* Ca3LaRh4Sn8 [Cm], under an applied pressure of 1 GPa: PET-MAD-S 1.6 (machine-learned potential) cell volume per atom 22.2 Å³/atom
* Au3Li4Sb [I4/mmm]: PET-MAD-S 1.6 (machine-learned potential) bulk modulus B0 54 GPa
* In3Al2N2Sb3 [R3m]: MACE-MPA-0 (machine-learned potential) formation energy per atom 0.09 eV atom⁻¹
* Ag2AsF5O [Imm2]: SevenNet-l3i5 (machine-learned potential) (remark: without LO-TO splitting) top zone-centre optical mode 755 cm⁻¹
* B2Co3Pt [Fmm2]: DFT (PBEsol) cell volume per atom 9.3 Å³/atom
* Al3Lu9O2S [P-3m1]: HSE06 hybrid DFT calculated Eg 0.00 eV
* Mg4S4SeZn [P1]: DFT (PBEsol) calculated Eg 2.84 eV
* Mg5SSeTe3 [R3m], +1.2% [1-100] uniaxial strain: DFT (PBEsol) cell volume per atom 29.6 Å³/atom